formula, case, functional, remark, result
"a Si dangling bond (backed by one Ge, one O and one Si) with added OH near the interface of HfO2/SiO2 on Si0.5Ge0.5(001) strained to Si", "0.4 Å into the Si0.5Ge0.5 from interface 4, the lower (001) face of Si0.5Ge0.5 against SiO2", DFT-r2SCAN, "one site in one model; the site was built around H, so may be tight; a lower structure may be missing; not checked against measurements", "dissociation energy into the defect plus a free OH radical (positive if bound), charge 0 conserved 5.26 eV; Eb(OH) relative to the isolated OH radical, Eb > 0 if bound, EF = EV of Si0.5Ge0.5 5.26 eV; E_bind (gas-phase OH radical reference, >0 = bound), EF at midgap of Si0.5Ge0.5 5.26 eV; Eb(OH) relative to the isolated OH radical, Eb > 0 if bound, EF = EC of Si0.5Ge0.5 5.14 eV"
Ge dangling bond (backed by two Si and one Ge) with added OH near the interface of SiO2 on relaxed Si0.5Ge0.5(001), "within Si0.5Ge0.5, 0.9 Å from interface no. 1", DFT-HSE06, "one site in one model; the site was built around H, so may be tight; a lower structure may be missing; not checked against measurements", "dissociation energy into the defect plus a free OH radical (positive if bound), charge 0 conserved 3.87 eV; Eb(OH) relative to the isolated OH radical, Eb > 0 if bound, EF = EV of Si0.5Ge0.5 3.87 eV; E_bind (gas-phase OH radical reference, >0 = bound), EF at midgap of Si0.5Ge0.5 3.71 eV; Eb(OH) relative to the isolated OH radical, Eb > 0 if bound, EF = EC of Si0.5Ge0.5 3.24 eV"
O vacancy with added OH near the Si4O5N2/Si(001) interface, "in the amorphous Si4O5N2, 0.3 Å away from interface 1", DFT-r2SCAN, one site in one model; a lower structure may be missing; its depth differs with its charge; not checked against measurements, "dissociation energy into the defect plus a free OH radical (positive if bound), charge 0 conserved 3.58 eV; Eb (positive = bound) vs. free OH radical, EF = E_VBM of Si 3.58 eV; E_bind (gas-phase OH radical reference, >0 = bound), EF at midgap of Si 3.58 eV; binding energy (positive if bound) relative to a free OH radical, Fermi level at the CBM of Si 3.67 eV"